G0W0 with the Wannier-Mott model (from r2SCAN) run on Zn2PN3 (Cmc21) (remark: with the binding by the Wannier-Mott model) finished: lowest direct excitonic transition energy from G₀W₀ and the Bethe–Salpeter equation = 5.10 eV
r²SCAN run on monoclinic LaNb2O6 (C2/m, no. 12) finished: volume per atom = 14 Å³ per atom